Sr2AlSbO6 in Fm-3m was studied in GW (G0W0 from PBE), where its computed min. direct gap equals 4.330 eV.